- monoclinic SrRhSi2 (P2_1/m): r²SCAN stiffness coefficient c11 205 GPa, stiffness coefficient c12 72.8 GPa, stiffness coefficient c13 47.0 GPa, stiffness coefficient c22 162 GPa, stiffness coefficient c23 70.0 GPa, stiffness coefficient c33 172 GPa
- orthorhombic BaLa2ScO5 (Immm): r²SCAN stiffness coefficient c11 221 GPa, stiffness coefficient c12 49.1 GPa, stiffness coefficient c13 97.2 GPa, stiffness coefficient c22 185 GPa, stiffness coefficient c23 93.5 GPa, stiffness coefficient c33 244 GPa
- orthorhombic NiGeS (Pca2_1): r²SCAN stiffness coefficient c44 67.7 GPa, stiffness coefficient c55 75.4 GPa, stiffness coefficient c66 69.7 GPa
- cubic Ba2YbRuO6 (Fm-3m): r²SCAN stiffness coefficient c11 298 GPa, stiffness coefficient c12 78.0 GPa, stiffness coefficient c44 75.5 GPa
- rhombohedral MgIn2SnO6 (R3): r²SCAN stiffness coefficient c11 296 GPa, stiffness coefficient c12 138 GPa, stiffness coefficient c13 98.4 GPa, stiffness coefficient c33 232 GPa, stiffness coefficient c44 73.3 GPa, stiffness coefficient c14 10.5 GPa
- monoclinic RhAsP (P2_1/c): r²SCAN stiffness coefficient c44 94.1 GPa, stiffness coefficient c55 87.3 GPa, stiffness coefficient c66 113 GPa, stiffness coefficient c15 16.6 GPa, stiffness coefficient c25 -17.9 GPa, stiffness coefficient c35 -36.3 GPa
- YbCoGa5 (P4/mmm): r²SCAN stiffness coefficient c11 190 GPa, stiffness coefficient c12 32.8 GPa, stiffness coefficient c13 54.0 GPa, stiffness coefficient c33 171 GPa, stiffness coefficient c44 66.0 GPa, stiffness coefficient c66 53.9 GPa
- orthorhombic Rh4ZnAl3 (Pmmm): r²SCAN stiffness coefficient c44 99.9 GPa, stiffness coefficient c55 120 GPa, stiffness coefficient c66 120 GPa
- tetragonal Co2GaGe (P4/mmm): r²SCAN stiffness coefficient c11 270 GPa, stiffness coefficient c12 139 GPa, stiffness coefficient c13 138 GPa, stiffness coefficient c33 264 GPa, stiffness coefficient c44 46.2 GPa, stiffness coefficient c66 53.8 GPa
- orthorhombic CaPtAl (Pbcm): r²SCAN stiffness coefficient c11 102 GPa, stiffness coefficient c12 68.3 GPa, stiffness coefficient c13 36.9 GPa, stiffness coefficient c22 136 GPa, stiffness coefficient c23 78.3 GPa, stiffness coefficient c33 134 GPa
- Ta3Nb7 (C2/m): r²SCAN stiffness coefficient c46 -13.5 GPa
- SrPd2P4 (Fddd): r²SCAN stiffness coefficient c44 36.4 GPa, stiffness coefficient c55 54.4 GPa, stiffness coefficient c66 30.0 GPa
- trigonal LaMgPd2Si2 (P-3m1): r²SCAN stiffness coefficient c11 198 GPa, stiffness coefficient c12 83.6 GPa, stiffness coefficient c13 66.4 GPa, stiffness coefficient c33 155 GPa, stiffness coefficient c44 46.9 GPa, stiffness coefficient c14 19.2 GPa
- ScHfRhPt (F-43m): r²SCAN stiffness coefficient c11 204 GPa, stiffness coefficient c12 153 GPa, stiffness coefficient c44 55.2 GPa
- triclinic C40H24S2 (P-1): r²SCAN+rVV10 stiffness coefficient c24 0.9 GPa, stiffness coefficient c25 -1.2 GPa, stiffness coefficient c26 4.0 GPa, stiffness coefficient c34 -2.0 GPa, stiffness coefficient c35 5.3 GPa, stiffness coefficient c36 -1.6 GPa
- triclinic Ba3Si2B6O16 (P-1): r²SCAN stiffness coefficient c24 1.9 GPa, stiffness coefficient c25 3.2 GPa, stiffness coefficient c26 7.9 GPa, stiffness coefficient c34 6.0 GPa, stiffness coefficient c35 1.9 GPa, stiffness coefficient c36 -12.4 GPa